Calculated properties

We ran r2SCAN on LiGeVO5 (space group #11) and found that its Li-site V_zz is 0.24 ×10²¹ V/m², its asymmetry parameter of the electric field gradient at Li is 0.47, its Li quadrupolar coupling constant C_Q (absolute value) is 0.235 MHz, its highest ν_NQR(Li) is 0.122 MHz, its Ge-site V_zz is -3.52 ×10²¹ V/m² and its asymmetry parameter of the electric field gradient at Ge is 0.81.